Computed values

[LDA] tetragonal BeZnO₂ (110) surface [I-42d], 9.1 Å film (remark: doubtful: it includes the strain energy of another functional's geometry): surface energy = 1.77 J m⁻²
[PBE] VCoAg [Imm2], (100) surface, 5.9 Å film (remark: doubtful): surface energy = 1.91 J m⁻²
[PBE] brookite titanium dioxide (010) surface, 9.3 Å film: surface energy = 0.80 J m⁻² [measured: TiO2 (brookite, Pbca): mean surface energy 1 J/m² (calorimetry)]
[PBEsol] MgLa2TiO6 [P21/c], (010) surface, 5.6 Å film: surface energy = 1.12 J m⁻²
[PBE] orthorhombic TaVO₅ (100) surface [Pmn2₁], 7.5 Å film: surface energy = 0.37 J m⁻²
[PBEsol] In2AlP3 [Cc], (010) surface, 7.0 Å film: surface energy = 0.67 J m⁻²
[PBE] Mn [Fm-3m], (111) surface, 14.2 Å film (remark: doubtful): surface energy = 2.55 J m⁻²
[PET-OMat-S+D3(BJ) (machine-learned potential)] orthorhombic hafnium silicate (010) surface [Cmmm], 6.5 Å film: surface energy = 1.29 J m⁻²
[PBEsol] cubic Al₃Ag (111) surface [Pm-3m], 7.0 Å film: surface energy = 0.75 J m⁻²
[PBEsol] monoclinic PtPdTe₄ (001) surface [P2₁/c], 9.8 Å film: surface energy = 0.46 J m⁻²
[PBE] hexagonal sodium bismuthide (0001) surface [P6₃/mmc], 4.8 Å film (remark: doubtful: it includes the strain energy of another functional's geometry): surface energy = 0.25 J m⁻²
[LDA] orthorhombic TiTaGe₂Si₂ (110) surface [F222], 8.4 Å film: surface energy = 2.44 J m⁻²
[vdW-DF-C09] cubic IrSi₂ (111) surface [Fm-3m], 6.6 Å film (remark: doubtful: it includes the strain energy of another functional's geometry): surface energy = 1.41 J m⁻²
[rigid-ion Morse (force field)] tetragonal lithium calcium silicate (100) surface [I-42m], 12.6 Å film: surface energy = 1.25 J m⁻²
[PET-OMat-S (machine-learned potential)] trigonal NiCdSn₂ (10-10) surface [P-3m1], 7.3 Å film: surface energy = 0.63 J m⁻²
[r2SCAN+rVV10] tetragonal Ga₃As₂P (100) surface [I-4m2], 4.0 Å film: surface energy = 0.73 J m⁻²